According to PET-OMat-S (machine-learned potential), Mg2ScZrAu2Ag2 [P-4m2] has an elastic constant C44 of 41.07 GPa, a Poisson's ratio (Hill average) of 0.365, a longitudinal speed of sound in a polycrystal of 3.814 km/s, a transverse speed of sound in a polycrystal of 1.757 km/s and an elastic Debye temperature of 220.8 K.